DFT results

formula; space group; measured; theory; remark; LO phonon at Γ [cm⁻¹]
orthorhombic PdSe2; Pbca; -; BLYP; "it relaxed far from the starting structure; the highest of several in any direction"; 228
FePS3; C2/m, No. 12; -; revPBE+D3; "D3 may have made this false; the highest of several in any direction"; 575
K3YF6; P2_1/c, No. 14; -; HSE06+D3; the highest of several in any direction; 477
2H-WSe2; P6_3/mmc, No. 194; -; DFT-PBEsol; the highest of several in any direction; 306
Cs2HfF6; P-3m1; -; BLYP; the highest of several in any direction; 497
chalcopyrite AgGaS2; -; -; DFT (LDA); the highest of several in any direction; 390
CdO; Fm-3m; zone-centre LO phonon = 527 cm⁻¹ (cubic); DFT-PBE; the same as its TO mode, since it is a metal in this method; 228
rock salt LaS; -; -; AM05; the same as its TO mode, since it is a metal in this method; 264
calcite-type FeBO3; R-3c, No. 167; -; revPBE+D3; "D3 may have made this false; the highest of several in any direction"; 1261
CdCl2; R-3m, No. 166; -; BLYP; "it relaxed far from the starting structure; the highest of several in any direction"; 211
NaCl-type YbTe; -; zone-centre LO phonon = 145 cm⁻¹ (IR); optB88-vdW; the same as its TO mode, since it is a metal in this method; 115
MgAl2O4 spinel; Fd-3m; -; B3LYP; the highest of several; 849
Ba3V2O8; R-3m, No. 166; -; BLYP; the highest of several in any direction; 888
rock salt YbS; -; zone-centre LO phonon = 272 cm⁻¹ (IR); optB86b-vdW; the same as its TO mode, since it is a metal in this method; 232
bismuthinite (Bi2S3); Pnma, No. 62; -; r2SCAN0; the highest of several in any direction; 326
Ag2MoO4; Fd-3m, No. 227; -; HSEsol; the highest of several; 906
TmPO4; I41/amd; -; r2SCAN0; the highest of several in any direction; 1239
portlandite (Ca(OH)2); -; -; r2SCANh; the highest of several in any direction; 3866
InTe-II; -; -; HSE06+D3; the same as its TO mode, since it is a metal in this method; 96.5
Cs2AgBiBr6 double perovskite; -; -; r2SCANh; the highest of several; 176
gahnite (ZnAl2O4); -; -; B3LYP; the highest of several; 824
inverse spinel NiFe2O4; Imma, No. 74; -; r2SCAN+U; "the highest of several in any direction; with HSE06's ε∞"; 707
pyrochlore Nd2Zr2O7; -; -; DFT-PBE; the highest of several; 639
chalcopyrite ZnSnP2; I-42d, No. 122; -; B3LYP; the highest of several in any direction; 351